Computed values

RPBE//rev-vdW-DF2 gives the reaction Si3H8* → SiH3SiH2SiH2* + H* on Ni/Si-terminated NiSi(111) precovered with 0.6 iPr-dad per nm² (1.54 nm² cell, iPr-dad: 1,4-diisopropyl-1,4-diazabutadiene) (remark: getting through the layer probably has a higher barrier; no saddle, as the path falls straight to the products) a ΔE from the separately adsorbed products to the top of the proposed path of 1.17 eV and an E_max of the proposed path vs. gas-phase reactant of 0.50 eV.
PBEsol on HSE06 geometries gives interstitial H (charge +1; 9.0 Å into the In0.5Ga0.5As from the interface; nearest its centre are H at 0.0 Å, As at 1.5 Å and In at 2.1 Å) in a stack of Al₂O₃ on In₀.₅Ga₀.₅As(001) (As-term.) (remark: atoms' shifts narrowly missed their lab check; one small model of the interface; the alloy is an ordered stand-in) a defect-induced As 3d BE shift in the initial-state approximation (one atom, 1.5 Å from the defect center) of 0.61 eV, a defect-induced In 3d BE shift in the initial-state approximation (one atom, 2.1 Å from the defect center) of 0.63 eV, a defect-induced As 3d BE shift in the initial-state approximation (one atom, 3.0 Å from the defect center) of 0.33 eV, a defect-induced Ga 2p BE shift in the initial-state approximation (one atom, 3.0 Å from the defect center) of 0.23 eV, a defect-induced Ga 2p BE shift in the initial-state approximation (one atom, 3.1 Å from the defect center) of 0.23 eV and a defect-induced In 3d BE shift in the initial-state approximation (one atom, 3.6 Å from the defect center) of 0.29 eV.
DD-RSH-CAM predicts that Pd at the Dy position in Dy₂O₃ (Ia-3) (Wyckoff 8a site, 6-fold coordinated by O, mean neighbour distance 2.28 Å) (remark: a charge may not be stable) has a full width at half maximum of the emission band at 300 K for electron capture at charge 0 of 0.83 eV.
HSE06 on r2SCAN geometries gives an O atom (bonded to 1 In, 1 Ga and 2 Zn at 1.84 to 2.15 Å) in amorphous InGaZnO_x (In/Ga/Zn molar ratio 2/1/3) (pristine, quenched model 7) (remark: such values missed their lab check; a learned potential made the glass) a ¹⁷O quadrupole coupling C_Q (eQV_zz/h) of -2.42 MHz.
r2SCAN+rVV10 predicts that the band of the O-H stretch of hydrogen-bonded OH bonded to Ga and In (one mode per cell) at the reacting site before the step O-H* + O-MoO2Cl* → (O)2MoO2* + HCl (earlier: MoO2Cl2 binds at O-H and loses Cl as HCl) on amorphous InGaZnO4 with 6.9 OH per nm² (1.2 nm² cell) (remark: such values missed their lab check in r2SCAN+rVV10; one small patch, and a learned potential made the glass) has a ν̃_harm of 3372 cm-1 and a harmonic frequency with H replaced by D of 2459 cm-1.
r²SCAN predicts that an O atom (bonded to 3 In and 1 Zn; 2.62 Å from the defect) at interstitial H (charge +1; as a hydroxyl; nearest metals Ga at 2.2 Å, Ga at 2.4 Å, Zn at 2.5 Å, In at 3.0 Å and In at 3.0 Å) in amorphous In-Ga-Zn oxide (In:Ga:Zn = 3:2:1) (remark: such values missed their lab check; a learned potential made the glass) has a ¹⁷O quadrupole coupling C_Q (eQV_zz/h) of 2.32 MHz and a quadrupolar asymmetry parameter η_Q of 0.49.
r2SCAN with half a core hole predicts that a random O atom in a-InZnO (In:Zn = 1:2) (defect-free) (remark: such values missed their lab check; a learned potential made the glass) has a site-averaged O K-edge XANES onset energy (56 sites, 0.25 Mb cross-section criterion, 1 eV broadening, energy scale aligned with the measured ZnO peak) of 531.56 eV, a lowest site-resolved O K-edge NEXAFS onset (56 sites, threshold of 0.25 Mb, spectra broadened by 1 eV and calibrated to the experimental peak of ZnO) of 530.75 eV, a photon energy at which the O K-edge absorption cross-section rises to 0.25 Mb (highest of 56 sites, 1 eV broadening, calibrated on the experimental ZnO peak) of 532.62 eV, a 1σ scatter of the O K-edge XAS onset over 56 sites of 0.35 eV, a site-averaged oxygen K-edge X-ray absorption onset for the 4 atoms bound to 2 indium and 1 zinc (taken at 0.25 Mb after 1 eV broadening and calibration to the experimental peak of ZnO) of 531.14 eV and a site-averaged oxygen K-edge X-ray absorption onset for the 17 atoms bound to 2 indium and 2 zinc (taken at 0.25 Mb after 1 eV broadening and calibration to the experimental peak of ZnO) of 531.46 eV.
ωB97M-V/C-PCM//B3LYP-D4 predicts that the aqueous cleavage of the Si-N bond of SiF3-NHSi(NH2)3 (a cluster model of silicon nitride) by HF2⁻ (3 further explicit waters, etchant at 1 mol/L, associative path) (remark: this method missed its lab check) has a Gibbs free energy of the third intermediate (adduct) relative to the separated reactants at 25 °C of -73.2 kJ/mol, a G(TS4) − G(separated reactants) for Si-N cleavage at 25 °C of -36.4 kJ/mol and a G(product complex) − G(separated reactants) at 25 °C of -74.5 kJ/mol.
LDA predicts that GaN in the NaCl (B1) structure containing 25% magnesium and 8.33% tungsten on the metal sites (stress-free, Ga₃₂Mg₁₂W₄N₄₈ SQS supercell, one configuration) (remark: not checked against measurements) has an a-axis lattice constant of 4.232 angstrom.
DD-r2SCAN predicts that Ag on Hf's site in HfZrO4 (Pc) (net spin 0 μB at charge -1 and 1 μB at charge -2) (remark: such values missed their lab check) has a vertical emission energy for radiative capture of an electron by the defect in charge state -1 of 3.14 eV and a vertical defect-to-conduction-band transition energy, initial charge -2 of 5.33 eV.
HISS gives an O vacancy close to the o-Hf₀.₅Zr₀.₅O₂(100)/a-Al₂O₃ heterointerface (0.0 Å from interface 1 on the amorphous Al₂O₃ side) (remark: one site in one model; one charge is only metastable; the glass itself may hold the carrier; the same calculation in HSE06 missed its lab check) an ε(-1/-2) above the valence band of orthorhombic-phase Hf₀.₅Zr₀.₅O₂ of 6.57 eV.
RPBE//rev-vdW-DF2 gives the reaction Mo((CH3)3CN)2(N(CH3)2)2* → Mo((CH3)3CN)(N(CH3)2)2* + (CH3)3CN* on Si-terminated tetragonal MoSi2(112) precovered with 2.4 N(CH3)2 per nm² (slab area 1.65 × 10⁻¹⁴ cm² per cell) (remark: the surface itself rearranges; the layer rearranges into a higher form than its reference, and a lower one may exist; the clean surface was searched harder than the layer; it binds differently on the clean surface; the clean surface's value is doubtful) a change in transition-state energy from the clean surface, with both energies relative to the gas of 2.70 eV.
ωB97M-V/C-PCM//B3LYP-D4 gives the aqueous-phase hydrolysis of the Si-O linkage by water in the Si(OSiH₃)(OH)₂-OH cluster representing SiO₂ (model with 3 extra explicit waters, reacting associatively in pure water) (remark: this method missed its lab check) a ΔG_RC relative to isolated reactants (T = 25 °C) of 9.4 kJ/mol, a relative Gibbs energy of TS1 (Si-O formation, 25 °C, separated reactants taken as zero) of 57.6 kJ/mol, a Gibbs free energy of the first intermediate (adduct) relative to the separated reactants at 25 °C of 58.3 kJ/mol, a Gibbs energy ΔG of the 2nd intermediate (addition complex) relative to the infinitely separated reactants at 25 °C of 92.1 kJ/mol, a Gibbs free energy of the third intermediate (adduct) relative to the separated reactants at 25 °C of 52.7 kJ/mol and a G(TS4) − G(separated reactants) for Si-O cleavage at 25 °C of 56.4 kJ/mol.
rev-vdW-DF2 gives the band of the antisymmetric Ge-B stretch of BH2 bonded to two Ge (mixed with the motion of the slab's own bonds; one mode per cell) at the reacting site after the step B2H6(g) → BH3* + BH3(g) (at two bonded surface atoms (bare Ge and bare Ge)) on Ge(110) slab with H atoms on the remaining surface sites (computational cell 1.4 nm² in area) (remark: not checked against measurements; the product may have lower forms) an absolute IR intensity A per cell (E-field perpendicular to the surface) of 0.1 km/mol.
r²SCAN predicts that an O atom (bonded to 3 Ga; 3.82 Å from the defect) at an O vacancy (charge 0; the missing O was bonded to 3 Ga; nearest metals Ga at 1.6 Å, Ga at 1.6 Å, Ga at 2.7 Å, Ga at 3.1 Å and Ga at 3.6 Å) in amorphous Ga₂O₃ (remark: not checked against measurements; a learned potential made the glass; with the core hole its sign may differ) has an O 1s binding energy shift in the initial-state approximation, relative to the O mean in the pristine film of 0.84 eV and an initial-state chemical shift of the O 1s XPS binding energy from the same atom's defect-free value of -0.02 eV.
harmonic transition-state theory on RPBE//rev-vdW-DF2 gives SiCl₄(ad) → SiCl₃(ad) + Cl(ad) on RuSi(110) (CsCl prototype, Ru/Si-terminated) with TMM precoverage 2.1 nm⁻² (0.97 nm² cell, tmm: trimethylenemethane) (remark: may be too fast, as any rise to the separated fragments isn't counted; DFT didn't follow the whole path) a common logarithm of the reaction probability per surface collision from the gas phase at 300 °C, layer blocking not included of -16.4.